Computed values

At the DFT-r2SCAN level, Cs2KRbAu2P2 (Pm) shows an average distance between Au and its 2 nearest neighbours of 2.402 Å.